DFT results

| Compound | Symmetry | System | Theory | Remark | ΔE_f [eV] |
|---|---|---|---|---|---|
| HfTiC2 | R-3m | neutral Ti-on-Hf antisite, 28-atom cell, from the pure elements | LDA | - | 0.30 |
| BaSr2O3 | P-3m1 | neutral Sr vacancy defect (v_Sr), vs. pure elements, 24 atoms/cell | PBE | doubtful: it includes the strain energy of another functional's geometry | 7.04 |
| maslovite (PtBiTe) | - | neutral Te-on-Bi antisite (Te_Bi), vs. pure elements, 24 atoms/cell | PET-OMAD-S (machine-learned potential) | - | 0.31 |
| Y2InN3 | Immm | neutral In vacancy, 30-atom cell, from the pure elements | WC | doubtful: it includes the strain energy of another functional's geometry | 4.97 |